DFT results

Within DFT-PBEsol, the (10-10) face of Mn6Ge2P in P-62m (21.9 Å film) is found to have a surface energy of 2.3 J/m^2.
Sulfur at the tellurium position in Th3P4-type La3Te4 (1 in 16) was studied in DFT-r2SCAN, where its ΔE_sub equals -0.7 eV.
BaSn2Ge2 in I4/mmm was studied in HSE12, where its electronic density of states near the Fermi level (within about 0.4 eV) equals 0.305 states/eV per atom.
Within DFT-HSE06, ordered Ba0.5Sr0.5CaSn in Pmn2_1 is found to have an average nearest-neighbor distance around Sr (CN = 16) of 4.055 angstrom.
Within rev-vdW-DF2, the (001) face of YAl in Cmcm (11.0 Å film) is found to have a workfunction of 3.7 eV.
Within r²SCAN+D3(BJ)-ATM+SOC, Sc9ZrAl2 in P4/mmm is found to have an electronic density of states near the Fermi level (within about 0.4 eV) of 1.230 states/eV per atom.
Aluminum at the lead position in pyrite-type PbO2 in Pa-3 (1 in 16) was studied in r²SCAN+rVV10, where its ΔE_sub equals -3.4 eV.
A neutral vacant magnesium site (site 1 of 2) in MgZnSiO4 in C2/m (28-atom cell, from the pure elements) was studied in DFT-HSE06 (remark: doubtful: it includes the strain energy of another functional's geometry), where its formation energy E_f equals 9.7 eV.
The (10-10) face of YAgAl in P-62m (6.2 Å film) was studied in WC (remark: doubtful), where its electronic density of states near the Fermi level (within about 0.2 eV) equals 0.846 states/eV per atom.
Silver at the ruthenium position in YRu2Ga2C in P4/mmm (1 in 8) was studied in OFR2 (remark: doubtful: it includes the strain energy of another functional's geometry), where its ΔE_sub equals 2.5 eV.
Within DFT-r2SCAN, a neutral Se-on-Ag antisite in RaAg2SnSe4 in I222 (32-atom cell) is found to have an average outward displacement of the defect's nearest neighbors of 0.083 angstrom and a largest displacement of a host atom of 0.229 angstrom.
ordered Zr0.5Ti0.5Si0.25Ge0.75Te in Fmm2 was studied in DFT-PBEsol, where its Γ-point frequency of the computational cell's topmost phonon branch equals 303.0 1/cm.
RbSnTe2S in P-1 was studied in DFT-PBEsol, where its bulk modulus B equals 15 GPa.
Nickel at the molybdenum position in TaMoN in P4/nmm (1 in 8) was studied in DFT-PBEsol, where its electronic density of states near the Fermi level (within about 0.4 eV) equals 0.427 states/eV per atom.
The neutral manganese self-interstitial in Rb2MgMnF6 in P4/mmm (30-atom cell) was studied in DFT-HSE06 (remark: not the ground state), where its computed E_LUMO − E_HOMO equals 1.411 eV, its net μ_spin per cell equals 18 μ_B and its highest spin magnetic moment among all atomic sites equals 4.447 μ_B.
K2LiGaAs2 in Cmce was studied in DFT-r2SCAN, where its E_form equals -0.7 eV/atom.
A neutral vacant arsenic site in Y6SiAs2Se3 in C2/m (36-atom cell) was studied in HISS, where its electronic density of states near the Fermi level (within about 0.4 eV) equals 0.269 states/eV per atom.
Within r²SCAN+D3(BJ), a neutral vacant magnesium site (13-fold site) in Mg4Au2Zn in R-3m (28-atom cell) is found to have an electronic density of states near the Fermi level (within about 0.4 eV) of 0.314 states/eV per atom.
TaV3Ir2Co4 in Amm2 was studied in DFT-r2SCAN, where its E_form equals -0.2 eV/atom.
The (010) face of GaTaO4 in Pna2_1 (9.3 Å film) was studied in DFT-HSE06, where its EA equals 4.2 eV.
Within DFT-r2SCAN, silicon at the aluminum position in Ti2Pd9Al in P4/mmm (1 in 4) is found to have a cell parameter a of 3.886 angstrom, a lattice constant c of 11.65 angstrom, an avg. dopant–NN distance (12 neighbors) of 2.722 angstrom and a relative change in volume per atom of -0.059 %.
Within r²SCAN+rVV10, iron at the nickel position in CaNi2Zn3 in P6/mmm (1 in 12) (remark: doubtful) is found to have an electronic density of states near the Fermi level (within about 0.4 eV) of 0.441 states/eV per atom.
Within DFT (LDA), the (100) face of ordered In0.5Ga0.5S0.5Se0.5 in Pmn2_1 (3.9 Å film) (remark: doubtful: it includes the strain energy of another functional's geometry) is found to have a surface energy of 0.3 J/m^2.
Within MACE-MPA-0+D3(BJ) (machine-learned potential), SrSnTeO6 in P312 is found to have a bulk modulus B of 89 GPa.
Within DFT-r2SCAN, Ba6GaBiSb in P-6 is found to have a volumetric mass density of 5.264 g/cm³, an average nearest-neighbor distance ⟨dNN⟩ of 3.598 angstrom, a cell parameter a of 9.190 angstrom, a lattice constant c of 5.280 angstrom, an average nearest-neighbor distance around Sb (CN = 9) of 3.693 angstrom and an average nearest-neighbor distance around Bi (CN = 9) of 3.731 angstrom.
The (11-20) surface of MoRhCo2 in P3m1 (6.6 Å film) was studied in DFT-PBEsol, where its workfunction equals 4.3 eV.
Within DFT-PBEsol, Cs2SnF6 in Fm-3m is found to have a bulk modulus B of 14 GPa.
Within DFT-PBEsol, a sheet of In2TeS (remark: doubtful) is found to have a VBM depth below vacuum of 5.6 eV.
The (010) surface of TlI3 in Pnma (12.4 Å film) was studied in DFT-PBEsol, where its EA equals 4.4 eV.
Within vdW-DF-cx, V2Al in I4/mmm is found to have an electronic density of states near the Fermi level (within about 0.4 eV) of 0.991 states/eV per atom.
Germanium at the arsenic position (site 1 of 2) in ordered AlP0.5As0.5 in C222 (1 in 12) was studied in MACE-MPA-0 (machine-learned potential), where its ΔE_sub equals 1.5 eV.
Within DFT-PBEsol, a neutral vacant palladium site in V6PdAl in Pm-3 (32-atom cell) is found to have an electronic density of states near the Fermi level (within about 0.4 eV) of 1.355 states/eV per atom.